First-principles data

Within HSE06, substitutional N on the O site (2-fold site) in NaBiHf2O6 (No. 146) (substituted fraction x = 1/18) is found to have a substitution energy of 5.37 eV.
Y2CoZn (No. 225) was studied in r²SCAN, where its average volume per atom equals 20.3 A^3/atom.
Substitutional Na on the W site in WAlO4 (No. 65) (substituted fraction x = 1/4) was studied in SCAN+rVV10, where its near-Fermi-level density of states (DOS, window half-width ≈ 0.4 eV) equals 0.127 states/eV per atom.
Ti substituting for Co in B20 CoSi (P213) (1 in 16) was studied in PBEsol+DMFT, where its largest local d moment surviving at long times in the paramagnet equals 0.335 μ_B and its highest instantaneous on-site magnetic moment of the d electrons equals 1.663 μ_B.
Within PBEsol, a (0001) surface slab of Mn3Co (ca. 8 Å thick, outermost cobalt exchanged for nickel) is found to have a near-Fermi-level density of states (DOS, window half-width ≈ 0.2 eV) of 1.143 states/eV per atom.
The (001) surface of Nb2VC2 (C2/m) (16.5 Å film) was studied in r²SCAN, where its nearest-neighbor distance averaged over all atoms equals 2.025 Å, its film thickness (nucleus to nucleus) equals 15.20 Å and its shortest interatomic distance equals 1.860 Å.
Within r2SCAN+rVV10, a neutral Se vacancy (site 3 of 3) in Pt2Se3Te (No. 10) (24 atoms per supercell) is found to have an average outward breathing displacement of the defect's nearest neighbours of 0.116 Å and a largest displacement of a host atom of 0.233 Å.
Within TM, substitutional Bi on the Sn site (site 1 of 3) in Sr2MgGa3Sn4 (No. 21) (substituted fraction x = 1/12) (remark: doubtful: it includes the strain energy of another functional's geometry) is found to have a substitution energy of 0.36 eV.
The (110) surface of PtGaGe (F-43m) (4.2 Å film) was studied in r²SCAN, where its specific surface energy equals 1.02 J/m^2.
Within HSE06, a neutral Hf vacancy in ScHfCo4 (No. 216) (24 atoms per supercell) is found to have a near-Fermi-level density of states (DOS, window half-width ≈ 0.4 eV) of 0.461 states/eV per atom, a near-EF spin polarization of -10.62 %, a total magnetic moment per cell of 20.37 μ_B and a maximum local spin moment of 1.996 μ_B.
Within LDA, Bi substituting for Ge in GeSe2 (I-42d) (1 in 16) (remark: doubtful: it includes the strain energy of another functional's geometry) is found to have a substitution energy of 1.45 eV.
The (10-11) surface of SrAl2Ge2O8 (P-3) (11.9 Å film) was studied in vdW-DF3-opt1 (remark: doubtful: it includes the strain energy of another functional's geometry), where its specific surface energy equals 1.18 J/m^2.
Within HSE06, a (110) surface slab of Sc2Au3Ag (ca. 12 Å thick, outermost silver exchanged for lithium) is found to have a near-Fermi-level density of states (DOS, window half-width ≈ 0.2 eV) of 0.452 states/eV per atom.
Within r²SCAN, Te substituting for Cl (site 1 of 2) in Zr6NiCl15 (Im-3m) (1 in 30) is found to have a unit-cell parameter a of 10.35 Å, an average nearest-neighbor distance at the 2-coordinate dopant site of 2.742 Å and a relative change in mean atomic volume of 2.809 %.
Within PET-MAD-S 1.6 (machine-learned potential), the Sc2PdAg (110) surface (No. 123) (7.0 Å thick) is found to have a specific surface energy of 1.27 J/m^2.
Within r²SCAN, the (001) surface of Ti2Rh (Cmcm) (8.7 Å film) is found to have a nearest-neighbor distance averaged over all atoms of 2.590 Å, a film thickness (nucleus to nucleus) of 6.766 Å and a shortest interatomic distance of 2.508 Å.